Ti(CH3)Cl3* → TiCl3* + CH3* on Si-terminated C54-TiSi2(111) by RPBE//rev-vdW-DF2 (remark: this method puts whole depositions too far uphill) → reaction energy with each species adsorbed separately -0.34 eV
gas-phase reaction Al(CH3CH(CH3)O)(N(CH3)2)2 → Al(N(CH3)2)2(CH3CHO) + CH3 by a collision-limit estimate on PBE0-D3(BJ) with Lindemann falloff (remark: not checked against measurements) → upper bound on the rate constant as log10(k/s⁻¹), 300 °C, 100 Pa N2 -11.7